LaPd4Cu2Al (space group #166)
functional: r2SCAN
ΔHf: -0.6 eV atom⁻¹

WOCl4 (space group #79)
functional: r²SCAN+rVV10
basal-plane hole effective mass: 7.6 m₀
hole effective mass along c: 31 m₀

Ba6Mg5Ag (space group #65)
functional: r2SCAN
Re(ε) at 633 nm: 0.51
imaginary part of the dielectric function at 633 nm: 11

CsCdIrBr6 (space group #149)
functional: r²SCAN+rVV10
cesium electric field gradient (Vzz): -7.06 ×10²¹ V/m²
EFG asymmetry parameter η at the Cs site: 0.00
absolute value of the nuclear quadrupole coupling constant of cesium: 0.586 MHz
highest pure quadrupole resonance frequency of cesium: 0.125 MHz
cadmium electric field gradient (Vzz): 2.87 ×10²¹ V/m²
EFG asymmetry parameter η at the Cd site: 0.00